First-principles data

crystal & symmetry & case & method & remark & result \\
\hline
Ti2AlC & P63/mmc & interstitial H, another low site, H next to 3 Al and 2 Ti, 1.76 Å from the nearest ideal Al site & r²SCAN & - & shortest H-Al distance 1.98 Å; shortest H-Ti distance 2.20 Å \\
reaction ReO2Br(g) → ReO2(g) + Br(g) & - & - & ωB97M-V//ωB97X-D3(BJ) & not checked against measurements & bond dissociation energy at 0 K 4.07 eV \\
TiO2:Al (rutile, 2 Al_Ti + 1 V_O in 8 f.u.) & - & most stable configuration found, (101)-oriented film coherently strained on RuO2, P1 symmetry, axes of the ideal rutile cell, monodomain, 0 K, fixed strain & PBEsol & the same calculation in r2SCAN+rVV10 missed its lab check; undoped rutile TiO2 comes out much too soft & mean static permittivity 45.5; static permittivity normal to the film 67.0; static permittivity along a 31.2; static permittivity along b 29.4; static permittivity along c 75.9 \\
amorphous In-Ga-Zn oxide (In:Ga:Zn = 1:2:1) & - & O atom (bonded to 2 In, 1 Ga and 1 Zn at 1.92 to 2.29 Å), defect-free, quenched sample 4 & LAK on r2SCAN geometries & such values missed their lab check; a learned potential made the glass & quadrupole coupling C_Q of ¹⁷O 2.60 MHz \\
gas-phase dissociative electron attachment e⁻ + AlCl(OtBu) → Al(OtBu) + Cl⁻ & - & - & B2GP-PLYP-D3(BJ)//ωB97X-D3(BJ) & not checked against measurements & thermochemical threshold energy at 0 K -0.52 eV \\
carbon incorporated interstitially at the coincidence phase boundary between (001)-oriented TiSi2 in the C54 structure and Ti-terminated, (111)-oriented TiN & - & interfacial area of 1.38 nm² per solute, 7:19 surface-cell matching, rotated 4.2°, strains of -3.1% and -3.6% applied to TiN, a the shortest and c the longest lattice axis & PBEsol & not checked against measurements; an idealized interface, with no sites tried inside the TiN; the host has moments that may be an artifact; the interface was relaxed in a higher electronic state & segregation energy from an interstitial site in bulk TiSi2 (negative if bound) (most stable site) -2.40 eV \\
a free-standing (-101) film of 8 cation layers cut from monoclinic (P21/c) ZrO2 & - & in-plane lattice relaxed, with areas as cut, bare & r2SCAN+rVV10 & the same calculation in HSE06 missed its lab check; the k-mesh can miss a band edge & ionisation energy (from the bulk band edge, mean of both faces) 6.83 eV \\
Ru (0001), bare & - & tetrakis(tert-butoxo)hafnium adsorbed on a full inhibitor layer of acetic acid (bound by AcOH → C2H3O2* + ½ H2; 7.6 per nm²), less one molecule per cell,, supercell area 1.57 nm², p_gas = 10 Pa & transition-state theory on rev-vdW-DF2//r2SCAN+rVV10 & not checked against measurements; with estimated vibrations & log10 of the equilibrium fractional coverage by the intact molecule, ignoring reactions (250 °C) -12.0 \\
gaseous In(OiPr) & - & - & ωB97M-V//PBE0-D3(BJ) & - & ground-state spin multiplicity 1 \\
distorted, bare (100) slab of cubic TaN & - & O atom (bonded to H and C, and to Ta of the surface; donating an H bond to O) of intact adsorbed acetylacetone (enol), surface concentration Γ = 0.65 nm⁻² & PBEsol ΔSCF on r2SCAN+rVV10 geometries & not checked against measurements; the thin slab distorts; the surface is metastable, as it has a lower form; the slab is probably too thin, so it may be 0.4 eV off; at best metastable, as a reacted form is lower & core-level O 1s binding-energy shift (relative to O bonded to H and C in gaseous Hacac, after adding the adsorbate-free surface's work function) -2.11 eV \\
Xe–Pb pair (neutral atoms, isolated) & - & collision: head-on, energy: CM frame, electronic state: lowest found & scalar-relativistic MP2 & not checked against measurements; lacks spin-orbit coupling, which matters here & distance of closest approach (at 1 eV) 2.605 Å; distance of closest approach (at 3 eV) 2.340 Å; distance of closest approach (at 10 eV) 2.005 Å; distance of closest approach (at 30 eV) 1.683 Å; distance of closest approach (at 100 eV) 1.341 Å \\
wurtzite ZnO & P63mc & Li on Zn's site next to interstitial H, charge 0, C3v symmetry, local vibrational mode: the highest of 5, mainly a stretch of O-H & HSE06 at r2SCAN's lattice & - & harmonic wavenumber 3828 cm-1 \\
4H-CSi & P63mc & B–C complex (B(Si)–C(i)), 4H polytype, charge 0, Cs symmetry, local vibrational mode: the 3rd highest of 5 & r²SCAN & - & share of the mode's kinetic energy (on the defect's C) 0.53; share of the mode's kinetic energy (on a C 1.52 Å from the defect's C, the higher in share of 2 such) 0.23; share of the mode's kinetic energy (on a C 1.52 Å from the defect's C, the lower in share of 2 such) 0.22; angle of the motion from the c axis (for the defect's C) 35 degrees \\
hydrogenated amorphous carbon (a-C:H) with 36% H (modelled as C96H54) & - & one HF molecule & rev-vdW-DF2 on r2SCAN+rVV10 geometries & not checked against measurements; the glass is a bond-switching model & solution energy at the lowest site (from the free gas, negative if bound, median over 5 cells) -0.50 eV \\
AlMe3 adsorbed on Ge(111) with one H on each top Ge atom & - & adsorbed without dissociation, 0.80/nm² & rev-vdW-DF2//r2SCAN+rVV10 & not checked against measurements; counts from the monomer, though the vapour can be largely dimers & adsorption energy (negative if bound) -0.43 eV \\
Al3Sc & Pm-3m & Co_Al at the (111) SISF, one half-crystal displaced by 1/3[-1-12] relative to the other & r²SCAN & not checked against measurements & segregation energy (on the site nearest the fault plane, negative if bound) -0.241 eV; change in the fault energy per 1% of sites (estimated for a dilute random solution) -7.8 mJ/m² \\
N3Nb4 & I4/mmm & Co interstitial (Co(i)) & optB86b-vdW on r2SCAN geometries & not checked against measurements & solution energy (against bulk Co) 2.18 eV \\
clean RuAl(110) surface & - & Cl atom (bonded to Nb) of intact adsorbed NbCl5, surface concentration Γ = 1.00 nm⁻² & r2SCAN+rVV10 & at best metastable, as a reacted form is lower & bond length Cl-Nb 2.38 Å; height above the adsorbate-free surface's top heavy atom 4.7 Å \\
MoCp(CO)2(NO) adsorbed on Mo(110) precovered with 11.4 O per nm² & - & A = 1.75 nm² & rev-vdW-DF2 & the layer rearranges into a higher form than its reference, and a lower one may exist; the layer has a lower arrangement that the search missed & longest C-O bond length within the adsorbate 1.22 Å; Mo-N bond length within the adsorbate 2.13 Å; N-O bond length within the adsorbate 1.41 Å \\
Σ11 (332)[1-10] symmetric tilt grain boundary in rock-salt ZrN & - & - & LAK + Landauer transport & the same calculation in r2SCAN missed its lab check on pure metals' clean boundaries; a lower structure may exist & specific resistance 1.53 fΩ m²; mean electron reflection probability 63.9 %; Landauer conductance per area 0.4183 ×10¹⁵ S/m² \\
GaN & P63mc & Fe on Ga's site at the threading screw (c-type) dislocation, Burgers vector [0001], line along [0001], lowest core structure found, one defect per 10.4 Å of line & HSE06 on r2SCAN geometries & the same calculation in r2SCAN missed its lab check in Si & binding energy to the dislocation (positive if they attract, Fermi level 1.36 eV above the valence band) 1.30 eV; binding energy to the dislocation (positive if they attract, Fermi level 3.07 eV above the valence band) 1.30 eV \\
bare Cu(111) & - & reaction Mo(NtBu)2(NMe2)2 → Mo(NtBu)(NMe2)2* + NtBu* (Mo(NtBu)2(NMe2)2 = bis(tert-butylimido)bis(dimethylamido)molybdenum), 1.48 nm² cell & optB88-vdW//r2SCAN+rVV10 & not checked against measurements & reaction energy (from the separated reactants to the adsorbed products) -1.56 eV \\
hydrogenated amorphous silicon carbonitride (SiCN:H) with 39% H (modelled as Si36N22C28H54) & - & reaction Si-H + H2 → Si-H + H2 of one molecule with one Si-H bond, at one 1.49 Å bond picked for a low transition state, with the attacked Si bonded to 1 H, 2 N and 1 C, and the leaving H to 1 Si & r2SCAN+rVV10 & this method missed its lab check on reaction energies; the glass is a bond-switching model; an exchange, so it measures only a rearrangement of the glass & reaction energy (from the free gas and the empty glass, with the by-product removed to the gas, negative if favourable) 0.00 eV \\
initially bare anatase TiO2(101), after adsorbing 3.4 HBr per nm² & - & 1.16 nm² cell & r2SCAN+rVV10 & - & mean Bader charge (added H bonded to 1 O) 0.63 e; mean H-O bond length (added H bonded to 1 O) 0.968 Å \\
the reactant complex of the gas-phase abstraction SiH2Cl2 + O → SiHCl2 + OH & - & triplet & r2SCAN-D4//ωB97X-D3(BJ) & not checked against measurements & enthalpy at 298 K relative to the separated reactants -10.0 kJ/mol \\
LaLuO3 in its perovskite form & - & (001)-oriented film under +3% biaxial strain, space group P21/m, pseudocubic setting with a ≤ b & LDA & the same calculation in PBEsol on the r2SCAN+rVV10 structure missed its lab check & optical permittivity along a 4.71; optical permittivity along b 4.50; optical permittivity along c 4.67 \\
layer of H adatoms on the (100) surface of HfN with mixed Hf-N termination & - & A = 1.03 nm² & RPBE//rev-vdW-DF2 & not checked against measurements; the program warned about an electronic state & mean formation energy per adsorbate (17.5 per nm², against H2(g)) -0.12 eV; mean formation energy per adsorbate (19.5 per nm², against H2(g)) -0.11 eV; mean formation energy per adsorbate (23.4 per nm², against H2(g)) -0.01 eV \\
Co (0001), bare & - & tetrakis(dimethylamido)hafnium adsorbed on a full inhibitor layer of bis(dimethylamino)dimethylsilane (bound by SiMe2(NMe2)2 → SiC6H17N2* + ½ H2; 0.7 per nm²), supercell area of 1.47 nm² & optB88-vdW//r2SCAN+rVV10 & not checked against measurements; the inhibitors move aside, over an unknown barrier & molecular adsorption energy (negative if bound) -1.92 eV \\
wurtzite CoO(0001) with 5.7 bridging OH per nm² (a model of cobalt's native oxide) & - & tetrakis(dimethylamido)molybdenum adsorbed, 1.40 nm² cell, gas at 10 Pa & transition-state theory on rev-vdW-DF2//r2SCAN+rVV10 & not checked against measurements; an electron probably moves on adsorption; includes a rearrangement of the surface; its electronic state is in doubt; this method nearly closes the oxide's gap & log10 of the equilibrium fractional coverage by the intact molecule, ignoring reactions (250 °C) 0.0 \\
first transition state in the aqueous cleavage of the Si-B bond of SiH2(OH)-BH3⁻ (a cluster model of boron-doped silicon) by F⁻ & - & 3 further explicit waters, etchant at 1 mol/L, direct path with no adduct; at this point: H transfer & ωB97M-V/SMD//B3LYP-D4 & continuum solvation is poor at so high a charge & Si-B Wiberg bond order (bond to the leaving group) 0.91; intrinsic atomic orbital charge on the central Si 1.00 e; intrinsic atomic orbital charge on the leaving B -0.63 e \\
thermal atomic layer deposition of NiSi2 by sequential exposure of the Si-terminated NiSi2(111) surface to Ni(Me-amd)2 and Si3H8 & - & doses: 10 Pa for 2 s then 100 Pa for 10 s, with 5 s purges, Me-amd: N,N'-dimethylacetamidinate & a mean-field microkinetic model on RPBE//rev-vdW-DF2 (worse than guessing on published processes) & this model missed its lab check; growth from the precursor alone may be false; the precursor already loosens a ligand as it lands; the model has no sink for the precursor's carbon, so any that stays limits growth; saturation is unsure, as dense layers rebuild the surface; no growth of NiSi2, with solid C favoured; that may be false, as this functional puts deposition too far uphill; not yet steady & net Ni growth per cycle (200 °C) 0.0097 atoms/nm²; net Si growth per cycle (200 °C) 0.0079 atoms/nm²; net Ni growth per cycle (300 °C) 0.00 atoms/nm²; net Si growth per cycle (300 °C) 0.00 atoms/nm² \\
aqueous-phase reaction of In(OH)2(OGa(OH)2(H2O))(H2O) with HF to give Ga(OH)3(H2O) and InF(OH)2(H2O) & - & solutes in molecular (undissociated) form, 1 M in pure water, implicit solvation only & ωB97M-V/SMD//B3LYP-D4 & checked against only a few measurements; the continuum hydrates HF too weakly & Gibbs energy of reaction at 25 °C -8.8 kJ/mol; electronic energy of reaction 20.1 kJ/mol \\